Simulation summary

Compound	System	Theory	Remark	Result
wurtzite CoO(0001) with 5.7 bridging OH per nm² (a model of cobalt's native oxide), carrying the product of MoCl5 → MoCl4* + Cl*	reaction MoCl4* + H2 → MoHCl3* + HCl, 1.40 nm² cell, gas at 10 Pa	transition-state theory on HSE06-D3(BJ)//r2SCAN+rVV10	not checked against measurements; a lower path may exist; a spin crossing wasn't calculated; other bonds change too; the precursor's own reaction is doubtful	common logarithm of the net per-site reaction rate in s⁻¹ at 150 °C, competition from other reactions ignored -4.0; common logarithm of the net per-site reaction rate in s⁻¹ at 250 °C, competition from other reactions ignored -2.6; common logarithm of the net per-site reaction rate in s⁻¹ at 350 °C, competition from other reactions ignored -1.7; common logarithm of the net per-site reaction rate in s⁻¹ at 450 °C, competition from other reactions ignored -1.0
3C-silicon carbide	H interstitial (Hᵢ), charge -1, no free-carrier scattering, 1e20 defects/cm³	HSE06 (partly with r2SCAN force constants) + T-matrix and Boltzmann transport	the same calculation in r2SCAN missed its lab check on dopants that give free carriers; the defect's scattering is probably a little low	mean phonon scattering rate at 2 THz due solely to defect-induced IFC changes 0.064 ns⁻¹; mean phonon scattering rate at 3 THz due solely to defect-induced IFC changes 0.36 ns⁻¹; mean phonon scattering rate at 4 THz due solely to defect-induced IFC changes 1.4 ns⁻¹; mean phonon scattering rate at 6 THz due solely to defect-induced IFC changes 24 ns⁻¹; mean phonon scattering rate at 8 THz due solely to defect-induced IFC changes 130 ns⁻¹; mean phonon scattering rate at 12 THz due solely to defect-induced IFC changes 44 ns⁻¹
GeH(GeH₃)₂–H + HF reaction in water (Ge–H cleavage, germanium cluster model)	4 further explicit waters, etchant at 1 mol/L, direct path with no adduct	r2SCAN-D4/SMD//B3LYP-D4	this method missed its lab check; the change with temperature is unreliable; ωB97M-V's barriers for Ge and SiGe are far above those from measured etch rates	lg(k/s⁻¹) per bond from Eyring theory at 80 °C and c(etchant) = 1 mol/L -7.3
Si(100)-(2×1), with one OH and one H on each dimer, and every OH on the same side of the row	reaction O-H* + MgCp2 → O-Mg(C5H5)* + CpH (first ligand exchange), 1.18 nm² cell	HSE06-D3(BJ)//r2SCAN+rVV10 with a ωB97M-V cluster correction	r2SCAN+rVV10 missed its lab check on barriers; a higher saddle may lie on the way	ΔE‡ relative to the adsorbed reactants 0.37 eV; saddle-point energy relative to the reactant asymptote -0.38 eV; back-reaction barrier from the surface-bound products 0.68 eV; overall energy barrier including desorption (largest rise from any state to a subsequent one) 0.37 eV